DFT results

Formula  Space group  Case  Theory  Remark  Result
Ba3Nb4O12  Im-3m  neutral H interstitial, 38-atom cell  LDA  doubtful: the k-mesh, or the interpolation on it, may be too coarse  DOS near E$_F$ (about ±0.4 eV) 0.199 states/eV per atom
CdI2-type SnSe$_2$  -  vanadium atom occupying a Sn lattice site, 25% V-doped  r²SCAN+D3(BJ)  doubtful: the moment doesn't fit the electron count, so bands are partly filled on this k-mesh  total magnetic moment per cell 1.594 Bohr magnetons; largest on-site spin moment 1.631 Bohr magnetons
PoSbBr  No. 156  ultrathin sheet, 3 monolayers  TASK  -  calculated electronic band gap 0.00 eV
Hf$_6$CrPb$_2$  No. 189  -  PET-OMat-S (machine-learned potential)  -  arithmetic mean of the Voigt and Reuss shear moduli 42.70 GPa; isotropic Young's modulus in the Voigt–Reuss–Hill (VRH) scheme 111.8 GPa; single-crystal elastic constant C11 140.3 GPa; single-crystal elastic constant C12 70.29 GPa; single-crystal elastic constant C13 82.47 GPa; single-crystal elastic constant C33 128.1 GPa
Cs$_2$SrSn$_2$S$_4$  No. 12  -  r2SCAN  -  m$_h$* (harmonic average over directions) 0.673 m₀
TaTeSe$_3$  No. 40  -  HLE17  -  DOS near E$_F$ (about ±0.4 eV) 0.329 states/eV per atom
Fe$_2$Pd$_6$Ag  -  (001)-oriented slab, film thickness ~8 Å, plane indexed on the ordered lattice  PBEsol+SOC  -  vacuum work function 4.41 eV
Ag$_2$HgBr$_4$  No. 82  -  HSE06  -  average volume per atom 33.8 Å^3/atom
CaPdNiAl$_5$  No. 44  neutral Ca vacancy, 32 atoms per supercell  r2SCAN  -  average displacement of first-nearest-neighbor atoms away from the defect site -0.009 Å; largest displacement of a host atom 0.063 Å
MgSc$_2$MnO$_6$(11$\bar{2}$0)  No. 148  5.3 Å thick film  r2SCAN  -  electron affinity χ 4.63 eV
VPt$_3$S$_4$Se$_4$  No. 6  ultrathin sheet, layer count 1  r2SCAN  -  largest on-site spin moment 1.240 Bohr magnetons
MoAl$_5$  No. 15  Au atom occupying an Al lattice site (next to 10 Al and 2 Mo), sublattice concentration 1/30  HSE06  -  DOS near E$_F$ (about ±0.4 eV) 0.153 states/eV per atom
NbVC  P3m1  Ge substituting for C (next to 6 V), 1 in 12  SOGGA11  -  DOS near E$_F$ (about ±0.4 eV) 0.675 states/eV per atom
Al2Si2O7  C2/m  (010) surface, 8.1 Å film  rigid-ion Morse (force field)  -  surface energy γ 2.38 J/m^2
Y2RuAgC  P4/mmm  -  mBEEF  -  DOS near E$_F$ (about ±0.4 eV) 0.441 states/eV per atom
Mn2Ag2AsS6  C2/m  -  PBEsol  not the ground state  smallest interatomic separation 2.245 Å
ZrNbB$_2$  No. 5  Ga atom occupying a B lattice site (9-fold site), sublattice concentration 1/14  PBEsol  -  DOS near E$_F$ (about ±0.4 eV) 0.427 states/eV per atom
Ti3C2N  C2/m  Hf substituting for Ti (site 2 of 2), 1 in 15  r2SCAN  -  DOS near E$_F$ (about ±0.4 eV) 0.252 states/eV per atom
CoFe  P-6m2  -  r2SCAN  -  unit-cell parameter a 2.472 Å; cell length c 4.319 Å
D019 Fe$_3$Ga  -  Mn atom occupying a Fe lattice site, sublattice concentration 1/18  PBEsol  -  substitutional energy 0.23 eV
Hf$_3$Zr$_2$S$_4$Se$_6$  No. 8  ultrathin sheet, layer count 1  LDA  -  electron affinity χ 5.41 eV
CsRbAg$_2$HfSe$_4$  No. 3  neutral Hf on the Ag site (site 2 of 2), 36 atoms per supercell  r²SCAN+D3(BJ)  -  total magnetic moment per cell 1 Bohr magnetons; largest on-site spin moment 0.207 Bohr magnetons
TiPt$_3$Si$_6$  No. 156  -  PBEsol  -  bulk modulus B$_0$ 159 GPa
TiVSnS$_6$  No. 146  -  LDA  doubtful: it includes the strain energy of another functional's geometry  formation enthalpy -0.90 eV per atom
Sn$_2$SSe$_2$Te(110)  No. 44  16.3 Å thick film  PBEsol  -  surface energy γ 0.27 J/m^2
ScFe6Ge4  R-3m  -  BEEF-vdW  not the ground state  DOS near E$_F$ (about ±0.4 eV) 0.843 states/eV per atom; spin polarization near E$_F$ -23.75 %; largest on-site spin moment 2.291 Bohr magnetons
Pd$_3$AsSe  No. 12  -  HSE06  doubtful: it includes the strain energy of another functional's geometry  formation enthalpy -0.37 eV per atom
MgY$_2$  No. 123  Zr atom occupying an Y lattice site (13-fold site), sublattice concentration 1/16  PBEsol  -  substitutional energy 0.52 eV
Tl$_2$CdGeS$_4$  No. 121  -  SevenNet-l3i5 (machine-learned potential)  -  average volume per atom 26.3 Å^3/atom
Sr2Pd2Bi3  -  (100) film, about 11 Å thick (on the ordered crystal's own axes), with Sb for the outermost Bi  TM  -  vacuum work function 3.10 eV
TiAl7  C2/m  neutral Al vacancy (site 4 of 4), 32-atom cell, Al-rich  SevenNet-l3i5 (machine-learned potential)  -  E$_{form}$ 1.22 eV
Mo$_2$VO$_6$(001)  No. 136  12.5 Å thick film  r2SCAN  doubtful: the cell's symmetry or starting geometry may have kept it from a lower structure  net magnetic moment μ 0.16 μ_B/atom